Calculated properties

YMg14Co (Pm) was studied in r2SCAN meta-GGA, where its formation energy equals 0.05 eV/atom.

Nb2PtSi2 (C2/m, monoclinic) was studied in r2SCAN meta-GGA, where its average net Bader charge per Nb atom equals 1.07 e, its average net Bader charge per Pt atom equals -1.94 e and its average net Bader charge per Si atom equals -0.10 e.

Sn5Te4Se (I4/mmm, tetragonal) was studied in r2SCAN+rVV10, where its density of states at the Fermi energy including spin-orbit interaction equals 0.02 per eV per atom.

KCu2TaS4 (Ama2) was studied in HSE06 hybrid DFT, where its computed E_gap equals 3.04 eV.

YPt2Si2 (Fmmm, orthorhombic) was studied in r2SCAN meta-GGA, where its unscreened Drude ħω_p equals 5.11 eV, its minimum Drude plasma frequency over polarization directions equals 3.83 eV, its energy of the lowest-lying plasmon equals 16.78 eV, its quasi-static Q_LSPR (−ε1/ε2) at 633 nm equals 0.04, its solar absorptance αs (opaque) equals 42 % and its light transmittance τv of a 10 nm layer equals 29 %.

strontium thioaluminate (SrAl2S4) (Cccm, orthorhombic) was studied in HSE06 hybrid DFT, where its computed direct band gap equals 5.02 eV and its computed band gap with SOC equals 5.00 eV.

Tl2ZnCoF6 (Fm-3m, cubic) was studied in r2SCAN+U, where its distance between the nearest zinc and fluorine atoms equals 2.06 Å, its distance between the nearest cobalt and fluorine atoms equals 2.07 Å and its distance between the nearest thallium and fluorine atoms equals 2.92 Å.

Within r2SCAN+rVV10 shifted to the HSE06 gap, C17H10FN3O2 (P-1, triclinic) is found to have a refractive index extrapolated to infinite wavelength of 1.94, a high-frequency dielectric constant of 3.74, a real part of the complex refractive index at 589 nm of 2.05, a birefringence Δn at long wavelengths of 0.743, a refractive-index anisotropy at 589 nm of 0.932 and a νd of 8.4.

MnAuTe4 (C2/m, monoclinic) was studied in r2SCAN+rVV10, where its plasma frequency equals 4.41 eV, its Fermi-surface rms average of vF equals 7.17 ×10⁵ m/s, its λ × ρ0 equals 19.5 ×10⁻¹⁶ Ω m², its minimum unscreened plasma frequency equals 2.94 eV, its highest plasma frequency ωp in any direction equals 5.20 eV and its product of bulk resistivity and mean free path (ρ0λ) along the optimal axis equals 14.6 ×10⁻¹⁶ Ω m².

ScPd5 (P-62m, hexagonal) was studied in r2SCAN meta-GGA, where its rigidity modulus equals 51.4 GPa, its Young's modulus (Y) equals 140 GPa, its Poisson's ratio equals 0.36, its mass density equals 10.3 g/cm^3, its incompressibility K equals 166 GPa and its universal anisotropy index A^U equals 0.26.

Within r2SCAN meta-GGA, Fe3Rh2Ir3 (Pmmm, orthorhombic) is found to have a Fermi-level DOS projected onto Fe 3d orbitals (per eV per Fe atom) of 0.67, a Fermi-level DOS projected onto Rh 4d orbitals (per eV per Rh atom) of 0.80 and a Fermi-level DOS projected onto Ir 5d orbitals (per eV per Ir atom) of 0.93.

ZrRh2 (C2/m, monoclinic) was studied in r2SCAN meta-GGA, where its real part ε1 of the complex permittivity for 633 nm light equals 5.8 and its absorptive part ε2 of the complex permittivity for 633 nm light equals 24.

BiIn2SnSe4 (P2/m, monoclinic) was studied in r2SCAN+rVV10, where its energy width ΔE of the hyperbolic window equals 0.00 eV and its mean imaginary dielectric constant ε₂ due to interband transitions at wavelengths of 800 to 2500 nm equals 21.

Within r2SCAN meta-GGA, Ac3RuO8 (C2/m, monoclinic) is found to have a formation energy of -2.66 eV/atom.

Within r2SCAN+rVV10, Rb2MnPu2Se6 (C2/m, monoclinic) is found to have an average net Bader charge per Rb atom of 0.81 e, an average net Bader charge per Mn atom of 1.21 e, an average net Bader charge per Pu atom of 1.81 e and an average net Bader charge per Se atom of -1.08 e.

Within r2SCAN+U, ZnCr2SnO6 (R3, rhombohedral) is found to have a computed direct band gap of 2.67 eV and a computed band gap with SOC of 2.67 eV.

Cs2UNp2S6 (C2/m, monoclinic) was studied in r2SCAN+rVV10, where its density-of-states mass of conduction electrons equals 2.3 m_0, its 300 K effective density of conduction-band states NC equals 8.6e+19 per cm³, its spacing of the two lowest conduction bands in the spin channel of the CBM equals 0.41 eV, its E_CBM(opposite spin) − E_CBM equals 1.03 eV, its hole mass equals 1.6 m_0 and its DOS effective mass m*_DOS (holes) equals 1.6 m_0.

Within r2SCAN meta-GGA, Ru2SnP (Pmmn, orthorhombic) is found to have an Im ε_inter at ħω = 0.5 eV of 52, an Im ε_inter at ħω = 0.75 eV of 46, an Im ε_inter at ħω = 1 eV of 24, an Im ε_inter at ħω = 1.25 eV of 18, an Im ε_inter at ħω = 1.5 eV of 17 and an Im ε_inter at ħω = 2 eV of 14.

ZnIn6Sb2 (P-62m, hexagonal) was studied in r2SCAN+rVV10, where its Zn 3d orbital occupancy per atom equals 9.9, its centroid of the occupied Zn 3d PDOS (EF = 0) equals -7.73 eV, its In 5s orbital occupancy per atom equals 1.5, its centroid of the occupied In 5s PDOS (EF = 0) equals -4.47 eV, its In 5p orbital occupancy per atom equals 1.7 and its centroid of the occupied In 5p PDOS (EF = 0) equals -3.93 eV.

Fe2OF3 (Amm2, orthorhombic) was studied in r2SCAN+U shifted to the HSE06 gap, where its refractive index na at 589 nm equals 2.02, its refractive index nb at 589 nm equals 1.75 and its refractive index at 589 nm for light polarized along c equals 1.87.

Within r2SCAN+rVV10, C10H6O4 (Fdd2, orthorhombic) is found to have a me*[001] of 3.0 m_0, an electron effective mass along b of 9.4 m_0 and an electron m* (∥ a) of 39 m_0.

Within r2SCAN+rVV10, CmAt2 (R3m, rhombohedral) is found to have a conduction-band effective mass parallel to the ab plane of 1.2 m_0 and a me*[001] of 5.3 m_0.

Within r2SCAN meta-GGA, Y2IrPd3Ge4 (P-4m2) is found to have an Y 4d orbital occupancy per atom of 2.0, a centroid of the occupied Y 4d PDOS (EF = 0) of -2.65 eV, an Ir 5d orbital occupancy per atom of 8.1, a centroid of the occupied Ir 5d PDOS (EF = 0) of -3.21 eV, a Pd 4d orbital occupancy per atom of 9.2 and a centroid of the occupied Pd 4d PDOS (EF = 0) of -4.05 eV.

Within r2SCAN meta-GGA, Zr6Ru5Ir (Immm, orthorhombic) is found to have an average net Bader charge per Zr atom of 1.58 e, an average net Bader charge per Ru atom of -1.50 e and an average net Bader charge per Ir atom of -2.00 e.

Mn2GeI6 (P-31m) was studied in r2SCAN+U+rVV10 shifted to the HSE06 gap, where its refractive index extrapolated to infinite wavelength equals 2.39, its high-frequency dielectric constant equals 5.70, its real part of the complex refractive index at 589 nm equals 2.55, its birefringence Δn at long wavelengths equals 0.090, its refractive-index anisotropy at 589 nm equals 0.123 and its νd equals 11.

Within r2SCAN shifted to the HSE06 gap with spin–orbit coupling, lead fluorobromide (PbBrF) (P4/nmm, tetragonal) is found to have a refractive index extrapolated to infinite wavelength of 2.24, a high-frequency dielectric constant of 5.00, a real part of the complex refractive index at 589 nm of 2.35, a birefringence Δn at long wavelengths of 0.203, a refractive-index anisotropy at 589 nm of 0.247 and a νd of 15.

RbGdCuTe3 (Cmcm, orthorhombic) was studied in r2SCAN+rVV10, where its average net Bader charge per Rb atom equals 0.79 e, its average net Bader charge per Gd atom equals 1.70 e, its average net Bader charge per Cu atom equals 0.19 e and its average net Bader charge per Te atom equals -0.89 e.

Within r2SCAN+U, cubic Sr2CrSbO6 is found to have a VB1–VB2 splitting in the spin channel of the VBM of 0.27 eV.

Within r2SCAN meta-GGA, Rh4GaSi3 (R3) (remark: metallic, and in good metals electrons carry most of the heat) is found to have a bulk/shear modulus ratio of 2.48, a vl of 5.76 km s⁻¹, a transverse sound velocity of 2.95 km s⁻¹, an average acoustic velocity of 3.31 km s⁻¹, a TD of 416 K and a minimum lattice contribution to the thermal conductivity of 1.2 W/m-K.

NaCaRhCl6 (P-31c, trigonal) was studied in r2SCAN with spin–orbit coupling, where its valence-band spin splitting Δv equals 0.00 meV, its valence-band linear Rashba/Dresselhaus spin-splitting coefficient equals 0.00 eV Å, its conduction-electron spin splitting equals 0.00 meV and its spin-splitting parameter α of the conduction band equals 0.00 eV Å.

La3Ir4Sn4 (I-43m, cubic) was studied in r2SCAN meta-GGA, where its Im ε_inter at ħω = 3 eV equals 16 and its Im ε_inter at ħω = 5 eV equals 9.2.

Within r2SCAN meta-GGA, Ho3Os (Pnma, orthorhombic) is found to have an unscreened Drude ħω_p of 2.10 eV, an energy of the lowest-lying plasmon of 13.42 eV, a solar absorptance αs (opaque) of 44 %, a light transmittance τv of a 10 nm layer of 23 %, an energy width ΔE of the hyperbolic window of 0.00 eV and a mean imaginary dielectric constant ε₂ due to interband transitions at wavelengths of 800 to 2500 nm of 37.